Compound & Symmetry & Theory & Remark & Formation energy from the elements [eV per atom] & measured \\
\hline
fluorite CaF2 & - & LDA & - & -4.20 & formation enthalpy -1215 kJ/mol, or -4.198 eV/atom (fluorite, 298 K) \\
SrPbCu2Sb2 & P-3m1 & PET-OMat-S (machine-learned potential) & - & -0.32 & - \\
monoclinic ordered Mg0.75Zn0.25Te & Cm & PBEsol & - & -0.70 & - \\
tetragonal MgSc2Sn & P4/mmm & revTPSS & - & -0.48 & - \\
tetragonal Cu2InGaSe4 & I-4 & r²SCAN & - & -0.56 & - \\
trigonal Mg2CdZn3Te6 & P3m1 & HSE06 & doubtful: it includes the strain energy of another functional's geometry & -0.74 & - \\
tetragonal Sc2CuSi2 & P4/mbm & MS0 & - & -0.60 & - \\
orthorhombic Sn6SSe3Te2 & Pmm2 & SOGGA & - & -0.38 & - \\
tetragonal ordered Zr2Al0.5Ga0.5 & I422 & LDA & doubtful: it includes the strain energy of another functional's geometry & -0.40 & - \\
rhombohedral CsSbS2 & R3m & MACE-MPA-0 (machine-learned potential) & - & -0.63 & - \\
hexagonal HfPtSi & P-62m & r²SCAN & - & -1.11 & - \\
triclinic Pt4SnSi3S4 & P1 & PBEsol & - & -0.75 & - \\